crystal & space group & method & remark & computed electronic band gap [eV] \\
\hline
BaNNb3O7 & Cm, #8 & HSE06 & - & 2.16 \\
huntite-type B4Fe3O12Sm & - & HSE06 & 4f levels left out & 3.75 \\
Cl9Cs3Tl2 & R-3c, #167 & HSE06 & - & 3.38 \\
CuO8P2V & P21/m, #11 & HSE06 & - & 2.74 \\
SeTeTi & P3m1, #156 & HSE06 & - & 0.00 \\
NpO6Sr3 & R-3, #148 & HSE06 & - & 4.41 \\
Na3NiRh3S8 & R-3m, #166 & HSE06 & - & 1.34 \\
As3Mn4P & Pmm2, #25 & HSE06 & - & 0.00 \\
Br2Ca3Cl6Mn & C2/m, #12 & r²SCAN+U+rVV10 & - & 4.46 \\
F10PaRb4 & C2/m, #12 & HSE06 & - & 3.91 \\
Cl8CuHg2Rb3 & P-3m1, #164 & HSE06 & - & 1.67 \\
Ni2Si2Th & I4/mmm, #139 & HSE06 & - & 0.00 \\
K3PaU2S6 & C2/m & HSE06 & - & 0.00 \\
Na3Tl2I5 & R-3m & HSE06 & - & 3.47 \\
YCuS2 & P212121 & HSE06 & - & 2.10 \\
Ni6O7 & P-1 & HSE06 & - & 1.69 \\
(C6H10O4N2)Cl2 & P-1, #2 & HSE06 & - & 4.31 \\
InLa2Pd & P4/mmm, #123 & r2SCAN & - & 0.00 \\
CsNpSF2 & Cmcm & HSE06 & - & 0.00 \\
O3SiSn & P2/c, #13 & HSE06 & - & 3.45 \\
CoF6Np & C2/m, #12 & HSE06 & - & 3.73 \\
B6O18Sr7Zr & R-3, #148 & HSE06 & - & 5.86 \\
CuNaPuS3 & Cmcm, #63 & HSE06 & - & 1.18 \\
CaHf3Se8Ti & R-3m, #166 & HSE06 & - & 0.00 \\
FH3MgRb2 & Immm, #71 & HSE06 & - & 4.42 \\
Na2UO2Se2 & C2/m & HSE06 & - & 1.93 \\
LiLuMnO3 & Cmcm, #63 & r²SCAN+U & - & 2.02 \\
Sc2CuN & Cmcm & r2SCAN & - & 0.00 \\
Ag2FeInO4 & P-3m1, #164 & HSE06 & - & 1.94 \\
SrCa7Mn8O21 & P1 & HSE06 & - & 0.00 \\
C12H15N7O2 & P21/m, #11 & HSE06 & - & 4.08 \\
Ca2GaIrO6 & C2/m, #12 & r2SCAN & - & 0.16 \\